Simulation summary

* diamond(111), with one H on each top C atom, etch step (*C)3CH + CH3(g) → (*C)3C• + CH4(g) (CH3• taking H), 0.88 nm² cell: r²SCAN+rVV10 C-H distance at the transition state (a bond that the reaction forms) 1.44 Å, scissile C–H bond length in the transition structure 1.31 Å, lower-bound value of the transition structure's imaginary frequency 1470 1/cm
* Co(0001) clean surface, reaction NMe2* → MeN=CH2* + H* (ligand's decomposition on a metal; following HNMe2 → NMe2* + H), in-plane supercell area 0.84 nm²: r²SCAN+rVV10 d(C–H) at the TS (bond cleaved) 1.49 Å, lower bound on the imaginary mode frequency at the first-order saddle point 938 1/cm